First-principles data

harmonic transition-state theory on RPBE//rev-vdW-DF2 predicts that the reaction CHCHCHCHC* + O* → CCHCHCHC* + OH* on the Pt(111) surface has a log₁₀(k_1/s⁻¹), forward step, per site with θ = 1 for each adsorbed reactant, T = 200 °C of 0.8, a log₁₀(k_1/s⁻¹), forward step, per site with θ = 1 for each adsorbed reactant, T = 300 °C of 3.0, a log₁₀(k_1/s⁻¹), forward step, per site with θ = 1 for each adsorbed reactant, T = 400 °C of 4.5 and a common logarithm of the rate constant of the back reaction in s⁻¹ per site, at 300 °C and unit coverages of -2.6.
binary-encounter-Bethe (BEB) theory on G0W0 levels//ωB97X-D3(BJ) predicts that gaseous SnH2(py) (name: dihydrido(pyridine)tin) (remark: this method missed its lab check) has a total electron ionization (EI) cross-section maximum of 18.9 Å².
HSE06 hybrid DFT predicts that a Si vacancy with added 2 H near the interface of Si4O5N2 on Si(001) (1.0 Å into the Si from interface 1) (remark: one site in one model; includes a wider rearrangement of the stack; not checked against measurements) has a passivation energy E_pass vs. molecular H2 (E_F = E_v + E_g/2 of Si, exothermic if negative) of -1.89 eV.
harmonic transition-state theory on optB88-vdW//rev-vdW-DF2 predicts that Si3H8* → SiH3SiHSiH3* + H* on the Si-terminated TaSi2(10-12) surface with 7.9 CH3/nm² preadsorbed (1.53 nm² surface supercell) (remark: the same calculation in rev-vdW-DF2 missed its lab check on clean surfaces' barriers; the surface itself rearranges; the layer rearranges into a higher form than its reference, and a lower one may exist; an adsorbed state may be short-lived; the layer has a lower arrangement that the search missed; the saddle has no imaginary mode on a rigid slab; counts from the reactant's rearranged layer; the top may be too high, as its layer is in a higher form than the reactant's; the saddle is mainly another motion than the bond's breaking; further bonds break past the saddle) has a common logarithm of the rate constant of the back reaction in s⁻¹ per site, at 300 °C and unit coverages of -6.3.